Calculated properties

a single zinc atom substituted into the iridium lattice 3.8 Å beneath the (100) face was studied in r2SCAN+rVV10 on rescaled rev-vdW-DF2 geometries (remark: the same calculation in rev-vdW-DF2 missed its lab check on pure metals; the real surface reconstructs, unlike this one), where its formation energy of substitutional Zn on the Ir site (referenced to the elemental solids) equals -0.11 eV. Within GGA-PBEsol, perovskite-phase CaTiO3 with La occupying 2 of the Ca sites and Al occupying 2 of the Ti sites in 8 formula units (one quasirandom arrangement, vanishing stress tensor, sp. gr. P1) (remark: not checked against measurements) is found to have a lowest zone-centre optical mode frequency (40-atom cell, LO–TO splitting neglected) of 68 cm^-1 and a highest optical phonon frequency at q = 0 (40-atom cell, no non-analytical correction) of 800 cm^-1. Within CCSD(T)//ωB97X-D3(BJ), the gas-phase electron-impact dissociative ionization SiH3O + e⁻ → H⁺ + Si(O)H2 + 2e⁻ (parent molecule: siloxy radical) (remark: not checked against measurements) is found to have a thermodynamic threshold energy at 0 K of 14.80 eV. a single Ni adatom on clean ZrN(100) (no reaction with the surface) was studied in r2SCAN+rVV10 (remark: this method missed its lab check), where its single-atom adsorption strength relative to the gas-phase atom (higher = more strongly bound) equals 3.32 eV. Within ωB97X-D3(BJ), the gas-phase ligand exchange Ir(MeCp)(cod) + AlH3 → IrH(cod) + AlH2(MeCp) (cod: 1,5-cyclooctadiene) is found to have a length of the newly formed Ir–H bond in the first product of 1.64 Å, a Mayer bond order of the first product's new iridium–hydrogen bond of 0.91, a Hirshfeld partial charge on the Ir atom of the first product of 0.16 e, an interatomic distance R(Al-C) of the newly created bond in the second product of 2.22 Å, a Mayer bond order of the second product's new aluminum–carbon bond of 1.86 and an Al Hirshfeld charge (product 2) of 0.39 e. an antipolar Pbca Hf0.5Zr0.5O2 (100) slab in vacuum (3 cation layers) (pristine surface, alternating planes of hafnium and zirconium, indexed using lattice parameters 10.0, 5.2 and 5.1 Å) was studied in one-shot HSE06 on r2SCAN+rVV10 orbitals and geometries (remark: not checked against measurements; it may have no barrier to the lower form; only metastable; the k-mesh can miss a band edge), where its electron affinity from the bulk band edge for the surface with the higher vacuum level equals 2.99 eV and its electron affinity E_vac − E_C (bulk E_C, lower of the two faces' vacuum levels) equals 2.78 eV. the gas-phase dissociative electron attachment e⁻ + AlMe2(vinyl) → AlMe2⁻ + C2H3 was studied in PBE0-D3(BJ)//ωB97X-D3(BJ) (remark: not checked against measurements), where its thermodynamic threshold energy at 0 K equals 2.97 eV. Within ωB97X-D3(BJ), gaseous InF2Br⁻ (doublet, anion of: bromodifluoroindium) is found to have a harmonic normal-mode frequency no. 1 of 6 counted from the lowest of 88 cm^-1, a harmonic normal-mode frequency no. 2 of 6 counted from the lowest of 111 cm^-1, a harmonic normal-mode frequency no. 3 of 6 counted from the lowest of 146 cm^-1, a harmonic normal-mode frequency no. 4 of 6 counted from the lowest of 209 cm^-1, a harmonic normal-mode frequency no. 5 of 6 counted from the lowest of 487 cm^-1 and a harmonic normal-mode frequency no. 6 of 6 counted from the lowest of 493 cm^-1. P_i in low quartz (SiO2) was studied in DD-RSH-CAM (remark: a lower state may be missing; the host's gap may be too wide; this method missed its lab check), where its (0/-1) thermodynamic transition level above the valence band edge equals 7.60 eV and its (0/-1) thermodynamic transition level below the conduction band edge equals 3.32 eV. (cyclopentadienyl)tris(dimethylamido)hafnium adsorbed on a full inhibitor layer of CF3COOH (bound by CF3COOH → C2O2F3* + ½ H2; 6.1 per nm²) on bare (111) face of copper (supercell area of 1.48 nm²) was studied in transition-state theory on optB88-vdW//r2SCAN+rVV10 (remark: not checked against measurements; the adsorbed precursor is ionized, so this holds only at about one per cell; with estimated vibrations), where its activation energy of non-dissociative desorption at 250 °C (Arrhenius) equals 1.24 eV, its log10(k_des/s⁻¹) for molecular desorption at 150 °C equals 4.3, its log10(k_des/s⁻¹) for molecular desorption at 250 °C equals 7.2 and its log10(k_des/s⁻¹) for molecular desorption at 350 °C equals 9.1. Within DD-RSH-CAM, Ru on Sn's site in α-SnO in P4/nmm (remark: this method missed its lab check) is found to have an only thermodynamically stable charge state of 0.00 e. Within B2GP-PLYP-D3(BJ)//ωB97X-D3(BJ), the gas-phase dissociation AlMe(NHMe) → AlMe + NHMe (remark: not checked against measurements) is found to have a bond dissociation energy at 0 K of 2.70 eV. Within B3LYP-D4/C-PCM, the second transition state in the aqueous cleavage of the Si-O bond of Si(OH)-O at a bridgehead of the cage Si(OSiH2O)3SiH (a cluster model of SiO2) by HF with H3O⁺ (3 further explicit waters, etchant at 1 mol/L, its parts already together, associative path; at this point: Si-O breaks and H transfer) is found to have a length of the Si–O bond to the leaving group of 1.892 Å and a magnitude of the imaginary wavenumber of 501 cm^-1. (cyclopentadienyl)tris(dimethylamido)hafnium adsorbed on a full inhibitor layer of butylphosphonic acid (bound by BuPO3H2 + OH* → PC4H10O3* + H2O; 3.3 per nm²), less one molecule per cell, on amorphous HfO2 surface with an OH density of 6.7 nm⁻² (supercell area of 1.19 nm²) was studied in transition-state theory on ωB97M-V//r2SCAN+rVV10 (remark: not checked against measurements; one patch of a glass that a learned potential made; with estimated vibrations), where its activation energy of non-dissociative desorption at 250 °C (Arrhenius) equals 1.21 eV, its log10(k_des/s⁻¹) for molecular desorption at 150 °C equals 4.6, its log10(k_des/s⁻¹) for molecular desorption at 250 °C equals 7.4 and its log10(k_des/s⁻¹) for molecular desorption at 350 °C equals 9.3. Within harmonic transition-state theory on r2SCAN+rVV10//rev-vdW-DF2, the fragmentation of adsorbed SiIN(CH3)2 into N(CH3)2 and SiI adspecies on Si-terminated t-MoSi2(112) (remark: the same calculation in rev-vdW-DF2 missed its lab check on barriers; the surface itself rearranges) is found to have a log10 of the reverse rate coefficient in s⁻¹ per surface site at 300 °C, for unit coverages of the reacting species of 9.8. the aqueous ligand exchange [VO(H2O)5]²⁺ + F⁻ → [VOF(H2O)4]⁺ + H2O was studied in r2SCAN-D4/SMD//B3LYP-D4 with no outer waters (remark: the same calculation in ωB97M-V/SMD missed its lab check; the method's mean absolute error on like measurements is 8.8 log units), where its base-10 logarithm of the binding constant K at 25 °C equals 23.9.